Calculated properties

amorphous-phase InGaZnO₄, O atom (neighbours Ga at 1.89 Å (which has 4 O), Zn at 2.05 Å (3 O), In at 2.18 Å (6 O), Zn at 2.23 Å (4 O); 3.64 Å from the defect) at an O vacancy holding one H (charge +1; as H on metal; the missing O was bonded to 2 Ga and 1 Zn; nearest metals Ga at 1.8 Å, Zn at 2.0 Å, Ga at 2.8 Å, Zn at 3.2 Å and In at 3.3 Å) / r2SCAN (remark: not checked against measurements; a learned potential made the glass; without the cell's charged background, about 0.2 eV higher per unit of positive charge; with the core hole its sign may differ) / initial-state O 1s core-level binding energy shift relative to the O average in the defect-free film: 0.53 eV / initial-state oxygen 1s core-electron binding energy minus that of the same atom without the defect: 0.60 eV